DFT results

r2SCAN gives the (11-20) hexagonal Hf₂Ni₃Si surface in P6₃/mmc a r2SCAN-calculated energy of nondissociative adsorption of H₂O of -0.90 eV.
r2SCAN predicts that the (102) surface of Cu2ZnSiTe4 in I-4 has a surface formation energy of 0.43 J/m2.